Compound & Space group & System & Functional & Remark & Result \\
\hline
TaNi5 & Cmmm & - & HSE06 & - & DOS near E_F (about ±0.2 eV) 0.425 states/eV per atom \\
NiCuAl(001) slab & Cmcm & 7.6 Å thick film & PBEsol & - & DOS near E_F (about ±0.2 eV) 0.442 states/eV per atom \\
SrAg2In5(010) slab & Immm & 12.2 Å thick film & PBEsol & - & DOS near E_F (about ±0.2 eV) 0.399 states/eV per atom \\
BaAgSi & Immm & - & r²SCAN & - & DOS near E_F (about ±0.2 eV) 0.605 states/eV per atom \\
Y2Ni6B(111) slab & Fm-3m & 4.5 Å thick film & PBEsol & - & DOS near E_F (about ±0.2 eV) 0.575 states/eV per atom \\
Sc3SnO & P4/mbm & - & optB86b-vdW & - & DOS near E_F (about ±0.2 eV) 0.797 states/eV per atom \\
Zr2Ti3RuN6(010) slab & C2/m & 4.6 Å thick film & SG4 & - & DOS near E_F (about ±0.2 eV) 0.828 states/eV per atom \\
Ru3CoAl4(100) slab & I4/mmm & 4.2 Å thick film & PBEsol & - & DOS near E_F (about ±0.2 eV) 1.237 states/eV per atom; spin polarisation near the Fermi level -33.07 %; largest atomic spin magnetic moment 1.271 μ_B \\
ZrNiAl-type LaPdSn(10-10) slab & - & 19.7 Å thick film & r²SCAN & - & DOS near E_F (about ±0.2 eV) 0.426 states/eV per atom \\
Y4Al2O(100) slab & I4/mmm & 9.1 Å thick film & LDA & - & DOS near E_F (about ±0.2 eV) 0.865 states/eV per atom \\
NbWMo2 & Immm & - & r2SCAN+rVV10 & - & DOS near E_F (about ±0.2 eV) 0.419 states/eV per atom; average band velocity magnitude at E_F 7.881 10⁵ m/s \\
LaY5Al4 & P4/mmm & - & PBEsol & - & DOS near E_F (about ±0.2 eV) 0.628 states/eV per atom \\
LaSc5Zn4(110) slab & P4/mmm & 4.7 Å thick film & PBEsol & - & DOS near E_F (about ±0.2 eV) 1.389 states/eV per atom \\
Y2Pt2Bi(100) slab & P4/mbm & 15.8 Å thick film & BEEF-vdW & doubtful & DOS near E_F (about ±0.2 eV) 0.448 states/eV per atom \\
RuIrCuAl(110) slab & P4mm & 6.1 Å thick film & r²SCAN & - & DOS near E_F (about ±0.2 eV) 0.934 states/eV per atom \\
Li2MgIn(110) slab & Fm-3m & 14.1 Å thick film & rVV10 & - & DOS near E_F (about ±0.2 eV) 0.406 states/eV per atom \\
BaMg2AgSi(100) slab & I4mm & 6.8 Å thick film & vdW-DF2 & - & DOS near E_F (about ±0.2 eV) 0.650 states/eV per atom \\
Ta3Mo5(100) slab & I4/mmm & 4.5 Å thick film & PBEsol & doubtful & DOS near E_F (about ±0.2 eV) 1.253 states/eV per atom \\
Ir5Co4 & I4/mmm & - & PBEsol & not the ground state & DOS near E_F (about ±0.2 eV) 1.442 states/eV per atom; spin polarisation near the Fermi level 4.15 %; largest atomic spin magnetic moment 1.288 μ_B \\
Au4CuGa(010) slab & Cmmm & 10.9 Å thick film & vdW-DF3-opt2 & - & DOS near E_F (about ±0.2 eV) 0.324 states/eV per atom \\
LaAuSTe & R-3m & isolated sheet, layer number N = 1 & r2SCAN+D3(BJ) & - & DOS near E_F (about ±0.2 eV) 0.032 states/eV per atom \\
Nb5Cu(110) slab & P4/mmm & 7.0 Å thick film & r²SCAN & - & DOS near E_F (about ±0.2 eV) 1.135 states/eV per atom \\
FeIrGa & P-62m & - & optPBE-vdW & - & DOS near E_F (about ±0.2 eV) 0.615 states/eV per atom; spin polarisation near the Fermi level -23.79 %; largest atomic spin magnetic moment 2.669 μ_B \\
Sc2IrCoGa4(010) slab & Amm2 & 10.2 Å thick film & r²SCAN & - & DOS near E_F (about ±0.2 eV) 0.728 states/eV per atom \\